PET-OMat-S (machine-learned potential) gives Hf2CoN (Cmcm) a lowest optical phonon at the zone centre (negative if imaginary) of 69.97 cm⁻¹. DFT (PBEsol) gives MnCrB2 (Amm2) a lowest optical phonon at the zone centre (negative if imaginary) of 281.0 cm⁻¹. PET-OMAD-S (machine-learned potential) predicts that Si4Ge3Sn (Pm) has a lowest optical phonon at the zone centre (negative if imaginary) of 50.24 cm⁻¹. MACE-MPA-0 (machine-learned potential) gives HfZr3CN2 (Imm2) a lowest optical phonon at the zone centre (negative if imaginary) of 133.1 cm⁻¹. DFT (r2SCAN) predicts that wolframite-type InVO4 (P2/c) (-3% biaxial strain in the (001) plane) has a lowest optical phonon at the zone centre (negative if imaginary) of 75.46 cm⁻¹, a mean electronic relative permittivity of 6.226 and a long-wavelength refractive index (mean over directions) of 2.495. rVV10 gives Bi4S3OCl4 (P3m1) a lowest optical phonon at the zone centre (negative if imaginary) of 40.87 cm⁻¹. DFT (PBEsol) gives Ni3In2Se2 (R-3m) ((11-20) in-plane biaxial strain of -1.5%) a lowest optical phonon at the zone centre (negative if imaginary) of 83.32 cm⁻¹. DFT (PBEsol) gives Ta2PdSi2 (Immm) a lowest optical phonon at the zone centre (negative if imaginary) of 77.58 cm⁻¹. DFT (r2SCAN) predicts that In6AlP5As2 (R3m) has a lowest optical phonon at the zone centre (negative if imaginary) of 30.27 cm⁻¹, a mean lattice thermal conductivity at 300 K of 27.71 W/(m K), a lattice thermal conductivity across the c axis at 300 K of 31.12 W/(m K), a lattice thermal conductivity along the c axis at 300 K of 20.90 W/(m K) and a mean lattice thermal conductivity at 300 K with a single isotope of each element of 27.81 W/(m K). MACE-MPA-0 (machine-learned potential) predicts that Ru5Ga (Cmmm) has a lowest optical phonon at the zone centre (negative if imaginary) of 66.54 cm⁻¹. DFT (PBEsol) gives MgSn5 (P-62m) (ε_[0001] = +0.75%, uniaxial) a lowest optical phonon at the zone centre (negative if imaginary) of 25.66 cm⁻¹. MACE-MPA-0 (machine-learned potential) gives ZrV2C2 (R-3m) a lowest optical phonon at the zone centre (negative if imaginary) of 138.7 cm⁻¹. hybrid DFT (HSE06) gives Bi2O2S (Pnnm) (ε_[001] = +1%, uniaxial) a lowest optical phonon at the zone centre (negative if imaginary) of -30.85 cm⁻¹. PET-OMAD-S (machine-learned potential) gives CdSiP2 (I-42d) a lowest optical phonon at the zone centre (negative if imaginary) of 62.67 cm⁻¹. DFT (r2SCAN) gives K2NaH2F (Cm) ((001) in-plane biaxial strain of +2.4%) a lowest optical phonon at the zone centre (negative if imaginary) of -142.3 cm⁻¹, a mean electronic relative permittivity of 2.407 and a long-wavelength refractive index (mean over directions) of 1.552. PET-MAD-S 1.6 (machine-learned potential) predicts that GaAlNP (Pmc21) has a lowest optical phonon at the zone centre (negative if imaginary) of 110.7 cm⁻¹. DFT (r2SCAN) gives K2MgPbTe4 (I-42m) a lowest optical phonon at the zone centre (negative if imaginary) of 43.41 cm⁻¹. SG4 gives B2 PdAl (Pm-3m) ((001) in-plane biaxial strain of +1.2%) (remark: doubtful: the k-mesh, or the interpolation on it, may be too coarse) a lowest optical phonon at the zone centre (negative if imaginary) of 237.0 cm⁻¹. DFT (r2SCAN) gives SnFe3Ge2 (P6/mmm) (ε_[11-20] = -1.5%, uniaxial) a lowest optical phonon at the zone centre (negative if imaginary) of 67.54 cm⁻¹. DFT (PBEsol) predicts that rock-salt ScSe (Fm-3m) (+1.5% biaxial strain in the (110) plane) has a lowest optical phonon at the zone centre (negative if imaginary) of 221.7 cm⁻¹. PET-OMAD-S+D3(BJ) (machine-learned potential) predicts that MgTiRhIn (F-43m) has a lowest optical phonon at the zone centre (negative if imaginary) of 167.7 cm⁻¹. DFT (PBEsol) predicts that Rb3O4F (I4/mmm) has a lowest optical phonon at the zone centre (negative if imaginary) of 32.95 cm⁻¹. EAM (force field) predicts that Co2Fe (C2/c) (+2.4% uniaxial strain along [010]) has a lowest optical phonon at the zone centre (negative if imaginary) of 111.5 cm⁻¹. PBE0 gives Na2CdCl2Br2 (I4/mmm) a lowest optical phonon at the zone centre (negative if imaginary) of -83.67 cm⁻¹. HSE06+D3(BJ) predicts that Sc3AsS2Se4 (Cm) (ε_[010] = +1.5%, uniaxial) has a lowest optical phonon at the zone centre (negative if imaginary) of 70.12 cm⁻¹. DFT (PBEsol) predicts that TaNi2B4 (Immm) has a lowest optical phonon at the zone centre (negative if imaginary) of 139.3 cm⁻¹. MACE-MPA-0 (machine-learned potential) predicts that NaZr2SbTe2 (R-3m) has a lowest optical phonon at the zone centre (negative if imaginary) of 69.18 cm⁻¹. hybrid DFT (HSE06) gives MnRh2Al3 (P4/mmm) ((001) in-plane biaxial strain of -0.75%) a lowest optical phonon at the zone centre (negative if imaginary) of 112.9 cm⁻¹. DFT (r2SCAN) predicts that Ta4CuPtAl4 (Amm2) has a lowest optical phonon at the zone centre (negative if imaginary) of 86.51 cm⁻¹. rVV10 gives TiPtSSe3 (Pm) a lowest optical phonon at the zone centre (negative if imaginary) of 86.98 cm⁻¹. vdW-DF-cx gives WNi2 (Immm) a lowest optical phonon at the zone centre (negative if imaginary) of 133.0 cm⁻¹. r2SCAN+D3(BJ) gives TaReS2Se2 (P3m1) a lowest optical phonon at the zone centre (negative if imaginary) of 23.58 cm⁻¹.